First-principles data

- Zn2SnGeO6 [R3]: HSE06 (remark: without LO-TO splitting) maximum zone-center phonon frequency (no LO-TO splitting) 678 1/cm
- rhombohedral Sc4Ir3 [R-3m, No. 166]: PBEsol E_form -0.88 eV per atom
- trigonal Ga3As2Sb [P3m1, No. 156], lattice parameters set to In3As2Sb values: r2SCAN+D3(BJ) mean density of states in a window of roughly ±0.2 eV centred on E_F 0.042 states/eV per atom
- trigonal Ru3Al2Sn [P-3m1, No. 164], lattice parameters set to Fe3Al2Sn values: SCAN mean density of states in a window of roughly ±0.2 eV centred on E_F 0.561 states/eV per atom
- In2Al3As2Sb3 [Imm2]: HSE06 E_form -0.33 eV per atom
- trigonal BaSr2TiSn2O9 [P3m1, No. 156]: rigid-ion Morse (force field) incompressibility 158 GPa
- LiAgO [F-43m]: r2SCAN0 theoretical band gap E_g 1.07 eV
- triclinic ordered Mo0.8W0.2 [P-1, No. 2]: HSEsol mean density of states in a window of roughly ±0.4 eV centred on E_F 0.457 states/eV per atom
- trigonal ordered GeTe1.75Se0.25 [P3m1, No. 156]: PBEsol mass per unit volume 6.721 g/cm^3, mean NN distance 2.795 Å, unit-cell parameter a 8.102 Å, c-axis lattice parameter 5.488 Å, mean separation ⟨d⟩ between tellurium and its 6 closest neighbors 3.046 Å, mean separation ⟨d⟩ between selenium and its 6 closest neighbors 2.976 Å
- YInGaAlP4 [Pm]: HSE06 theoretical smallest valence-to-conduction band gap at the same k-point 1.964 eV, directionally averaged hole effective mass (harmonic mean) 0.828 mₑ
- cubic AlNbO4 [F-43m, No. 216]: EV93 average electronic part of the relative permittivity 2.279, static refractive index n(0) averaged over directions 1.510, birefringence (n_e − n_o) 0.000
- Bi2O3 [R-3c]: r2SCAN (remark: doubtful) E_form -1.24 eV per atom; vs measured: Bi2O3 (monoclinic, P21/c): formation enthalpy = -574 kJ/mol (298 K)
- monoclinic AgCa2Br5 [C2/c, No. 15]: PBEsol E_form -1.71 eV per atom
- hexagonal Hf2GeN [P63/mmc, No. 194], -1.2% isotropic strain within the (0001) plane: rev-vdW-DF2 average volume per atom 15.1 Å³ per atom
- Ti2N2S [P-3m1]: r2SCAN incompressibility 181 GPa
- hexagonal Ca2AuCuP2 [P-6m2, No. 187]: r2SCAN+SOC average volume per atom 19.6 Å³ per atom